Calculated properties

PbSi₂ (P3m1), (112̄0) face, 6.3 Å thick film / RPBE / D(E) averaged from about 0.2 eV below to about 0.2 eV above EF 0.331 states/eV per atom
WGe₂ (I4/mmm), (100) face, 8.3 Å thick film / r²SCAN+rVV10 / D(E) averaged from about 0.2 eV below to about 0.2 eV above EF 0.498 states/eV per atom
ordered In₀.₅Al₀.₅As (P3̄m1) / PBEsol / D(E) averaged from about 0.2 eV below to about 0.2 eV above EF 0.378 states/eV per atom / average Fermi velocity 6.646 10⁵ m/s
CoRu (P4/mmm), (110) face, 3.6 Å thick film / r²SCAN+rVV10 / D(E) averaged from about 0.2 eV below to about 0.2 eV above EF 1.014 states/eV per atom / electron spin polarization in an energy window around EF 10.69 %
MnNiAs (F4̄3m), (110) face, 4.0 Å thick film / r²SCAN / D(E) averaged from about 0.2 eV below to about 0.2 eV above EF 0.662 states/eV per atom / electron spin polarization in an energy window around EF 11.88 % / maximum local spin moment 4.127 μB
HfTa₂Ge₂Si₄ (C222), (001) face, 13.4 Å thick film / optB86b-vdW / D(E) averaged from about 0.2 eV below to about 0.2 eV above EF 0.496 states/eV per atom
LuAuSn (F-43m), (110) surface, 9.3 Å film / PBEsol / D(E) averaged from about 0.2 eV below to about 0.2 eV above EF 0.443 states/eV per atom
MnFePBr (Pmm2) / rVV10 / D(E) averaged from about 0.2 eV below to about 0.2 eV above EF 0.649 states/eV per atom / average Fermi velocity 2.774 10⁵ m/s / electron spin polarization in an energy window around EF 43.71 % / GH 21.82 GPa / Hill-averaged Young's modulus 55.92 GPa / maximum local spin moment 2.356 μB